Simulation summary

With r²SCAN+rVV10, we obtain for the etch step (*O)SiF3 + CF4(g) → *OCF3 + SiF4(g) (CF4 breaking the last Si-O back bond; once the site has reacted with 2 HF) on noncrystalline SiO2 surface with 4.1 OH per 100 Å² (surface Si with pre-reaction bonds to F of 1.56, 1.57 and 1.57 Å and to O of 1.60 Å, of which the 1.60 Å one breaks, lateral cell area 1.45 nm²) (remark: one patch of a glass that a learned potential made; one site of one small amorphous model; the surface is metastable, as it has a lower form; charges from the smooth valence density) a partial charge (Bader) on the reacting silicon at the transition state of 3.30 e, a partial charge (Bader) on the reacting oxygen at the transition state of -1.59 e, a partial charge (Bader) on the reacting carbon at the transition state of 2.66 e and a partial charge (Bader) on the reacting fluorine at the transition state of -0.82 e.